DFT results

DD-RSH-CAM with spin-orbit coupling gives AuScO₂ [P6₃/mmc] a calculated difference between the lowest direct and fundamental band gaps (E_dir − Eg) in DD-RSH-CAM of 0.00 eV. DD-RSH-CAM with spin-orbit coupling gives Ag3NbTe2Se2 [Cmm2] a calculated difference between the lowest direct and fundamental band gaps (E_dir − Eg) in DD-RSH-CAM of 0.58 eV.